Calculated properties

oxygen interstitial (O_i) in amorphous In-Zn oxide with In:Zn = 2:1, at a site where it rests at charge 0 as a peroxide ion, with O bonded to Zn at 1.96 Å, In at 2.20 Å, In at 2.56 Å, and O bonded to Zn at 2.03 Å, In at 2.23 Å by HSE06 (relaxed in HSE06) (remark: a learned potential made the glass; not checked against measurements, and a related check on crystals missed; one site in one model; the glass itself moved as HSE06 relaxed it) → effective correlation energy U_eff -0.40 eV
clean (001) surface of C54-TiSi2, reaction BuPO3H2 → O2P(OH)Bu* + H* (by O-H scission; BuPO3H2 = butylphosphonic acid), in-plane cell area 1.57 nm² by RPBE//r²SCAN+rVV10 (remark: not checked against measurements; other bonds change too; the slab has a lower form) → E(adsorbed products) − E(separated reactants) -1.05 eV
Mn substituting for Ti at the coherent interface of C54 TiSi2(001) with O-terminated α-quartz SiO2(0001), one solute atom per 0.59 nm², matched at 1:1 surface cells, rotated by 0.1°, SiO2 strained by -2.9% and -3.4%, with a the shortest axis and c the longest by DFT-r2SCAN (remark: not checked against measurements; an idealized interface, with no sites tried inside the SiO2) → impurity segregation energy at the most favourable site with respect to a substitutional lattice site in bulk TiSi2 (negative = exothermic) -0.46 eV
reaction Zn(C2H5)2(g) + MoO2Br2(g) → Mo(s) + ZnBr2(g) + C2H6(g) + 2 CO(g) + 2 H2(g) by RPBE//rev-vdW-DF2 (remark: this method missed its lab check, putting depositions too far uphill) → reaction energy (electronic) 1.97 eV, reaction Gibbs energy at 200 °C with all gaseous species at partial pressures of 1 bar -0.91 eV, reaction Gibbs energy at 300 °C with all gaseous species at partial pressures of 1 bar -1.41 eV, reaction Gibbs energy at 400 °C with all gaseous species at partial pressures of 1 bar -1.92 eV
germanium (Ge) (space group Fd-3m, no. 227), CTB on (111), periodic images 36 Å apart by DFT-r2SCAN (remark: not checked against measurements; a shift away from the gap comes only from the repetition) → calculated band gap reduction 0.009 eV, valence-band offset relative to the perfect crystal (positive when the edge is higher) 0.021 eV, conduction band minimum relative to that of the pristine bulk 0.012 eV
gas-phase dissociation MoMeCl2⁻ → MoCl2⁻ + CH3 by ωB97M-V//ωB97X-D3(BJ) (remark: not checked against measurements) → reaction energy for dissociation at 0 K 2.22 eV
beta-Ga2O3 (space group C2/m), C on O's site next to a vacancy of O, charge 0, on the Ga site with 4 O at 1.84 to 1.87 Å, the O site with 3 Ga at 1.84 to 1.94 Å and the O site with 4 Ga at 1.87 to 2.07 Å, atom: Ga with 1 C at 1.92 Å and 4 O at 1.93 to 2.15 Å, 1.9 Å from the defect by r²SCAN ΔSCF (remark: such values missed their lab check, which had only other elements) → Ga 2p core-level shift relative to the same site in the perfect crystal -0.56 eV, ΔEB(Ga 2p) relative to the perfect-crystal Ga site average -0.60 eV, Ga 2p initial-state CLS vs. the equivalent site in defect-free bulk -0.22 eV, final-state contribution to the Ga 2p core-level shift relative to the same site in the perfect crystal -0.34 eV
polar orthorhombic (Pca21) HfO2 with Gd on 6.25% of the cation sites and compensating vacancies on 1.56% of the O sites, (001) film at +3% biaxial strain, one quasi-random Hf30Gd2O63 cell, single domain, axis 1 the long one and 3 along the polarization as counted from fluorite by DFT-PBEsol (remark: not checked against measurements) → elastic constant C11 97 GPa, elastic constant C22 313 GPa, elastic constant C33 306 GPa, elastic constant C23 85 GPa, elastic constant C13 22 GPa, elastic constant C12 7 GPa
conversion of an adsorbed C6 ring into an adsorbed C6 chain on the Si termination of CoSi2(111), chain-C6: a chain of bare carbon atoms, ring-C6: a ring of bare carbon atoms by r²SCAN+rVV10//rev-vdW-DF2 (remark: not checked against measurements; the surface itself rearranges) → ΔE_rxn (species adsorbed separately) -1.57 eV
a-Si4O5N2, one Cl2 molecule, at one supercell's bottleneck, ringed by 8 Si, 2 N and 6 O atoms and centred 1.82 Å from the nearest atom of the empty host, with a closest Cl–O contact of 2.64 Å by PBE0-D3(BJ) on r²SCAN+rVV10 geometries (remark: not checked against measurements; a learned potential made the glass; for the intact gas, which may also react with the glass) → permeation activation energy EP (maximum along the most favorable pathway through the glass, measured from the free gas) 1.88 eV, energy barrier for diffusion along the easiest path through the glass (highest point minus lowest-energy site) 1.82 eV
a-InGaZnO (In:Ga:Zn = 2:1:1), nearest metal to an H on metal at an O vacancy holding one H (charge -1; with two electrons trapped on metals) by HSE06 on r²SCAN geometries (remark: such values missed their lab check; a learned potential made the glass; most sites may ionize in a larger cell; some sites aren't minima in HSE06; some sites include a lasting rearrangement of the glass; most sites are probably less stable than at charge +1) → ⁷¹Ga QCC magnitude (C_Q), avg. of 6 sites where the metal is Ga 21.7 MHz, minimum magnitude of C_Q(⁷¹Ga) over 6 such Ga sites 14.2 MHz, max abs(C_Q) of ⁷¹Ga for 6 sites with Ga as that atom 28.9 MHz, 1σ spread of the ⁷¹Ga NQCC (C_Q, absolute value) across 6 Ga-occupied sites 5.9 MHz
cyclo-C(CH2CH3)(SiH)CHCHCHCH adsorption structure on NiSi(111) with Ni/Si surface termination by rev-vdW-DF2 (remark: the surface itself rearranges) → shortest Si-Si bond length at the adsorbate/surface interface 2.38 angstrom, d_min(Si–Ni), adsorbate Si to surface Ni 2.39 angstrom, d_min(C–Si), adsorbate C to surface Si 1.94 angstrom, longest intra-adsorbate C-C bond length 1.55 angstrom, C–Si bond distance in the adsorbate 1.97 angstrom, Si–H bond distance in the adsorbate 1.51 angstrom